Simulation summary

With SCAN, we obtain for Tl [No. 194] a polycrystalline shear modulus G of 5.06 GPa, an isotropic Young's modulus of 14.4 GPa, a Poisson's ratio of a randomly oriented polycrystal of 0.428, an elastic constant C11 of 36.4 GPa, an elastic constant C12 of 31.6 GPa and an elastic constant C13 of 28.3 GPa. When Tl (P63/mmc) is measured, the shear modulus is 2.71 GPa, the Young's modulus is 7.8 GPa, the Poisson's ratio is 0.45 (α-Tl, hcp), the C11 is 41.9 GPa (α-Tl, hcp), the C12 is 35.4 GPa (hexagonal, single crystal, 298 K, adiabatic) and the C13 is 29 GPa (single crystal, 300 K).
With HSEsol, we obtain for ReO3-type ScF3 a polycrystalline shear modulus G of 45.2 GPa, an isotropic Young's modulus of 118 GPa, a Poisson's ratio of a randomly oriented polycrystal of 0.308, an elastic constant C11 of 269 GPa, an elastic constant C12 of 19.5 GPa and an elastic constant C13 of 19.5 GPa.
Calculations on YB6 [No. 221] with PBE+D3 yield a polycrystalline shear modulus G of 81.1 GPa, an isotropic Young's modulus of 211 GPa, a Poisson's ratio of a randomly oriented polycrystal of 0.303, an elastic constant C11 of 478 GPa, an elastic constant C12 of 30.1 GPa and an elastic constant C13 of 30.1 GPa. In experiments on it, the Young's modulus is 383 GPa.
Calculations on NaMnF3 [Pnma] with HSE yield a polycrystalline shear modulus G of 28.6 GPa, an isotropic Young's modulus of 74.7 GPa, a Poisson's ratio of a randomly oriented polycrystal of 0.305, an elastic constant C11 of 118 GPa, an elastic constant C12 of 41.1 GPa and an elastic constant C13 of 50.3 GPa.